First-principles data

PBEsol on r²SCAN+rVV10 geometries run on 8-cation-layer α-Al2O3(01-12) slab (corundum, R-3c) in vacuum, indexing cell 4.8 × 4.8 × 13.0 Å, 2×2 surface supercell, bare faces, 2 Mg-for-Al and 1 O vacancy per 97 Å² cell, dopants in the second cation layer from the surface (remark: the same calculation in r2SCAN+rVV10 missed its lab check; includes a move of the O vacancy to the surface) finished: E_seg relative to the middle of the film (negative means favorable) = -0.865 eV per Mg